First-principles data

We ran DFT-r2SCAN on KCaCoH6 [F-43m] and found that its enthalpy of formation is -0.43 eV atom⁻¹.
When K2H2S [C2/c] is calculated with SCAN+rVV10, the enthalpy of formation is -0.79 eV atom⁻¹.
When silver tetrachloroaurate [No. 15] is calculated with r2SCAN+D3(BJ), the enthalpy of formation is -0.56 eV atom⁻¹.
We ran DFT (LDA) on Bi1 Na1 Te2 Zr2 [No. 166] and found that its enthalpy of formation is -0.77 eV atom⁻¹.
We ran rSCAN on Zr6PdSi2 [P-62m] and found that its enthalpy of formation is -0.64 eV atom⁻¹.
We ran DFT-HSE06 on LaPtSn2Si [I4mm] and found that its enthalpy of formation is -0.78 eV atom⁻¹.
When Ag6 N2 O6 S1 Se1 [No. 146] is calculated with SevenNet-l3i5+D3(BJ) (machine-learned potential), the enthalpy of formation is -0.20 eV atom⁻¹.
We ran DFT-r2SCAN on NaAlS2 [R-3m] and found that its enthalpy of formation is -1.13 eV atom⁻¹.
When Ca2 La1 P2 [No. 166] is calculated with HSE06+D3(BJ), the enthalpy of formation is -1.26 eV atom⁻¹.
When Al2 In2 P3 Sb1 [No. 25] is calculated with DFT-HSE06, the enthalpy of formation is -0.41 eV atom⁻¹.
We ran DFT (LDA) on Lu1 O8 Ta1 Ti2 [No. 119] (remark: doubtful: it includes the strain energy of another functional's geometry) and found that its enthalpy of formation is -3.38 eV atom⁻¹.
We ran DFT-PBEsol on Co1 Mg1 O2 [No. 123] (remark: not the ground state) and found that its enthalpy of formation is -1.65 eV atom⁻¹.
We ran DFT-r2SCAN on As1 Cd1 P1 Si1 [No. 24] and found that its enthalpy of formation is -0.24 eV atom⁻¹.
We ran DFT-PBEsol on Ge1 Si13 [No. 160] and found that its enthalpy of formation is 0.00 eV atom⁻¹.
We ran AM05 on TiZr2V [F-43m] and found that its enthalpy of formation is 0.21 eV atom⁻¹.
We ran SevenNet-l3i5 (machine-learned potential) on C1 La1 Lu1 N2 O2 [No. 156] and found that its enthalpy of formation is -2.18 eV atom⁻¹.